First-principles data

Task: estimate the LDA result for the (112̄0) facet of VSiC₂ in R3m (9.2 Å film) (remark: doubtful: it includes the strain energy of another functional's geometry).
Answer: E_surf 2.47 J/m^2

Task: estimate the MACE-MPA-0+D3(BJ) (machine-learned potential) result for the (100) facet of lanthanum copper oxysulfide in P4/nmm (4.0 Å film).
Answer: E_surf 1.00 J/m^2

Q: What does PBE give for the (110) facet of rock-salt nickel hydride (10.5 Å film)?
A: The E_surf is 1.57 J/m^2.

Q: What does PBEsol give for NbCrC in P4/nmm?
A: The a is 3.097 Å, the c lattice constant is 7.088 Å, the ρ is 7.666 g cm⁻³, the mean nearest-neighbour distance is 2.021 Å and the minimum atomic pair distance r_min is 1.941 Å.

Task: estimate the HSEsol result for a freestanding sheet of boron antimonide.
Answer: electron affinity χ 4.20 eV

Q: What does PBEsol give for the (010) facet of YScN₂ in C2/m (6.6 Å film)?
A: The ionisation energy is 3.06 eV.

Q: What does WC give for a neutral Zr vacancy (V_Zr) in HfZrTiN₃ in P3m1 (24-atom cell)?
A: The electronic density of states near the Fermi level (within about 0.4 eV) is 0.316 states/eV per atom.

Q: What does PBE give for a neutral Nb vacancy (V_Nb) (site 2 of 2) in Ta₂Nb₄C₃ in C2/m (27-atom cell)?
A: The electronic density of states near the Fermi level (within about 0.4 eV) is 0.523 states/eV per atom.